We ran ωB97M-V/SMD//B3LYP-D4 on the hydrolysis of the Si–O bond in SiH(OH)2–OSiH3 (hydrogen silsesquioxane cluster model) in water (3 additional explicit water molecules, pure water, associative mechanism) (remark: this method missed its lab check; in ωB97M-V/SMD it lies below a neighboring minimum, so is no barrier from that side) and found that its Gibbs energy of the first transition state relative to the separated reactants (Si-O forms and 2 H transfers, 25 °C) is 82.1 kJ/mol and its Gibbs energy of the second transition state relative to the separated reactants (Si-O breaks and H transfer, 25 °C) is 75.8 kJ/mol.
When SiC (P63mc) (4H polytype) is calculated with r2SCAN, the Bader charge of C (on the site beside 4 Si) is -2.76 e and the Bader charge of Si (on the site beside 4 C) is 2.75 e.
We ran rev-vdW-DF2//r2SCAN+rVV10 on an inhibitor layer of aniline (bound by aniline + NH2* → C6H6N* + NH3) on aminated monoclinic HfO2(001) surface with 3.8 NH2 and 3.8 OH groups per nm² (all in bridging sites) (slab cell with a surface area of 1.06 nm²) (remark: r2SCAN+rVV10 missed its lab check on layers' densities and losses; the slab has a lower form) and found that its saturation coverage (until sites run out or further molecules gain over 0.5 eV less than the first) is 3.8 molecules per nm².
When the gas-phase dissociation Cu(acac)(CNMe)⁺ → Cu(acac) + CNMe⁺ (CNMe: methyl isocyanide, acac: acetylacetonato) is calculated with ωB97M-V//ωB97X-D3(BJ) (remark: not checked against measurements; the double hybrid and the other functionals disagree), the dissociation energy at 0 K is 6.20 eV.
We ran PBEsol (partly with r2SCAN force constants) + T-matrix and Boltzmann transport on Nb(Si) in silicon (Si) (1 × 10^20 defects per cm^3, each with charge -1 and 2 unpaired electrons, no phonon scattering by free carriers) (remark: the same calculation in r2SCAN missed its lab check on dopants that give free carriers; leaves out scattering by the defect's spin or reorientation; from a small supercell, whose images affect the defect strongly) and found that its lattice thermal conductivity at 200 K is 77.6 W/(m K), its lattice thermal conductivity at 400 K is 43.8 W/(m K) and its lattice thermal conductivity at 600 K is 31.3 W/(m K).
We ran r2SCAN on an O atom (bonded to 2 In and 1 Ga; 3.72 Å from the defect) at an O vacancy holding one H (charge +1; as H on metal; the missing O was bonded to 2 In, 1 Ga and 1 Zn; nearest metals In at 2.0 Å, Zn at 2.1 Å, Ga at 2.2 Å, In at 2.8 Å and Zn at 3.2 Å) in amorphous InGaZnO4 (remark: such values missed their lab check; a learned potential made the glass) and found that its quadrupole coupling C_Q of ¹⁷O is 5.45 MHz and its field-gradient asymmetry η is 0.35.
When a Zn atom (bonded to 4 O at 1.91 to 2.10 Å) in amorphous Ga-Zn oxide (Ga:Zn = 1:2) (defect-free, quenched sample 2) is calculated with LAK on r2SCAN geometries (remark: such values missed their lab check; a learned potential made the glass; the sign means little, as η is near 1), the quadrupole coupling C_Q of ⁶⁷Zn is -22.4 MHz.
When Au(Si) in alpha-silicon nitride (Wyckoff position 6c, coordinated by 4 N at an average distance of 1.74 Å) is calculated with r2SCAN with HSE06 band edges (remark: spin-orbit coupling matters here, and is left out; less sure for a partly filled d or f shell; an unsure finite-size correction; the host's gap may be too narrow), the transition level above valence band (-2/-3) is 3.69 eV and the transition level below conduction band (-2/-3) is 2.44 eV.